First-principles data

orthorhombic Hf₄Sr₄O₁₁ in Amm2, lattice fixed to that of Sr₄Ti₄O₁₁ by PBEsol -> median photon energy hν for optical transitions 7.122 eV
monoclinic Pb₃Te₂Br₂ in C2/m, (001) in-plane biaxial strain of +1.5% by PBEsol -> median photon energy hν for optical transitions 2.834 eV, strain energy 2.370 meV per atom, direction-averaged in-plane stress σip (positive for tension) 0.741 GPa
rhombohedral carbon dioxide (CO₂) in R-3m, P = 0.5 GPa by DD-PBE0 (remark: doubtful: the result may have an error that comes from the set-up or the analysis) -> median photon energy hν for optical transitions 16.52 eV
hexagonal BiAuO₂ in P6₃/mmc by HSE06 -> median photon energy hν for optical transitions 6.631 eV
rhombohedral MoHgF₆ in R-3m by r²SCAN+rVV10 -> median photon energy hν for optical transitions 0.936 eV
trigonal NiRbO₆I in P312, P = 1.5 GPa by HSE06+BSE -> median photon energy hν for optical transitions 5.096 eV
2H-silver aluminate, (11-20) in-plane biaxial strain of -1.2% by PBEsol -> median photon energy hν for optical transitions 4.937 eV, strain energy 4.651 meV per atom, direction-averaged in-plane stress σip (positive for tension) -5.478 GPa
rhombohedral NbLa₂KO₆ in R3 by PBEsol -> median photon energy hν for optical transitions 7.702 eV
CsCl-type strontium telluride, P = 3 GPa by LDA -> median photon energy hν for optical transitions 4.105 eV
MgBi2O6 in C2/m by r²SCAN -> median photon energy hν for optical transitions 4.008 eV
rhombohedral calcium fluorosilicate (CaSiF₆) in R-3, uniaxial strain ∥ [0001]: +2%, transverse dimensions constant by r²SCAN (remark: doubtful: it relaxed to a cell whose proportions differ from the given one's by over 8%) -> median photon energy hν for optical transitions 18.23 eV, strain energy 0.262 meV per atom, uniaxial stress (+ tensile, − compressive) 1.137 GPa
tetragonal Ga₂CaTe₄ in P-42m by PBEsol -> median photon energy hν for optical transitions 3.925 eV
tetragonal MgK₂Cl₂I₂ in I4/mmm, P = 0.5 GPa by G0W0+BSE -> median photon energy hν for optical transitions 8.520 eV
monoclinic SnHgAg₂S₂Se₂ in C2 by HSE06 (remark: doubtful) -> median photon energy hν for optical transitions 4.553 eV
downeyite (selenium dioxide), P = 4.5 GPa by rev-vdW-DF2 -> median photon energy hν for optical transitions 6.280 eV
trigonal magnesium hexafluorotitanate (MgTiF₆) in P-31c by HSE06+BSE -> median photon energy hν for optical transitions 9.336 eV
triclinic Li₂BaSiS₃Se in P1 by PBEsol (remark: doubtful: it relaxed to a cell whose proportions differ from the given one's by over 8%) -> median photon energy hν for optical transitions 6.195 eV
YScC3N6 in Cm by PBEsol -> median photon energy hν for optical transitions 5.997 eV
rhombohedral PtRaCl₆ in R-3m, (0001) in-plane biaxial strain of -0.75% by r²SCAN -> median photon energy hν for optical transitions 6.239 eV, strain energy 0.615 meV per atom, direction-averaged in-plane stress σip (positive for tension) -0.295 GPa
Na2HCl in P4/mmm by HSE06+BSE -> median photon energy hν for optical transitions 5.209 eV
Mg2Pb2S2TeSe in Pm by HSE06+BSE -> median photon energy hν for optical transitions 3.650 eV
trigonal Cs₆OSe₂ in P-3m1, P = 0.5 GPa by PBEsol -> median photon energy hν for optical transitions 5.139 eV
tetragonal magnesium acetylide (MgC₂) in P4₂/mnm, (001) in-plane biaxial strain of -0.8% by r²SCAN -> median photon energy hν for optical transitions 7.069 eV, strain energy 1.257 meV per atom, direction-averaged in-plane stress σip (positive for tension) -1.960 GPa
CaZnCdTeO6 in R3 by SCAN -> median photon energy hν for optical transitions 9.443 eV
HfSiC2 in R3m, +2.25% uniaxial strain along [0001], other dimensions held by PBEsol -> median photon energy hν for optical transitions 3.919 eV, strain energy 7.592 meV per atom, uniaxial stress (+ tensile, − compressive) 8.307 GPa
columbite-type tin dioxide, uniaxial [001] strain of +2.4% by PBEsol -> median photon energy hν for optical transitions 7.937 eV, strain energy 4.400 meV per atom, uniaxial stress (+ tensile, − compressive) 5.112 GPa
scheelite-type hafnium germanate, (110) in-plane biaxial strain of +2.4% by r²SCAN -> median photon energy hν for optical transitions 9.848 eV, direction-averaged in-plane stress σip (positive for tension) 8.675 GPa
Zr2N2Te in Immm, +2% biaxial strain in the (001) plane by AM05 -> median photon energy hν for optical transitions 3.557 eV
antifluorite magnesium germanide in Fm-3m, uniaxial [001] strain of +1% by HSE06+BSE -> median photon energy hν for optical transitions 2.798 eV
PbS in Cmcm, at 2 GPa by r²SCAN+rVV10 -> median photon energy hν for optical transitions 3.521 eV
rhombohedral CdNaF₃ in R3c, uniaxial [11-20] strain of -1% by r²SCAN -> median photon energy hν for optical transitions 12.86 eV, strain energy 0.265 meV per atom, uniaxial stress (+ tensile, − compressive) -0.534 GPa
cubic Pb₂Lu₂O₇ in Fd-3m by r²SCAN -> median photon energy hν for optical transitions 7.183 eV